{"formula": "amorphous SiO2 with 4.1 OH groups/nm²", "case": "C atom (in a molecule with no bond to the surface; bonded to N and 2 C; C-N 1.37 Å, C-C 1.40 to 1.41 Å) of intact adsorbed benzotriazole, coverage 0.69 per nm²", "xc": "r2SCAN ΔSCF on r2SCAN+rVV10 geometries", "remark": "not checked against measurements; one small patch, and a learned potential made the glass; the surface is metastable, as it has a lower form", "core-level C 1s binding-energy shift (relative to C bonded to N and 2 C in gaseous benzotriazole, 1.38, 1.40 and 1.41 Å from its heavy neighbours) [eV]": -0.03, "initial-state part of the C 1s shift (relative to C bonded to N and 2 C in gaseous benzotriazole, 1.38, 1.40 and 1.41 Å from its heavy neighbours) [eV]": 0.72, "final-state (screening) part of the C 1s shift (relative to C bonded to N and 2 C in gaseous benzotriazole, 1.38, 1.40 and 1.41 Å from its heavy neighbours) [eV]": -0.75}